Computed values

r²SCAN+rVV10 run on Pt4LaRb (111) surface (F-43m, No. 216) finished: surface energy = 1.13 J/m²
r²SCAN run on CuPtPd (101) surface (P2/m, No. 10) finished: surface energy = 1.65 J/m²
r²SCAN run on tetragonal thorium diarsenide (110) surface finished: surface energy = 0.80 J/m²
r²SCAN run on AuNi2Mg3La3 (11-20) surface (P-62m, No. 189), without spin polarization finished: surface energy = 0.89 J/m²